DFT results

[RPBE on r²SCAN geometries] W in Pm-3n, Ni migration by the interstitial mechanism (remark: not checked against measurements): formation energy of the highest transition state for Ni migration, referenced to bulk Ni = 5.20 eV
[optB86b-vdW on r²SCAN geometries] hexagonal HfB₂ in P6/mmm, no. 191, zinc diffusing interstitially (remark: not checked against measurements; may not be converged with the cell's size; a lower path may be missing): formation energy of the highest transition state for Zn migration, referenced to bulk Zn = 11.73 eV
[r2SCAN] MoSi2 in I4/mmm, V migration by the interstitial mechanism (remark: not checked against measurements; may not be converged with the cell's size): formation energy of the highest transition state for V migration, referenced to bulk V = 6.72 eV